Simulation summary

[PET-OMAD-S (machine-learned potential)] Ti2ZnN2 (P4mm): B0 = 105 GPa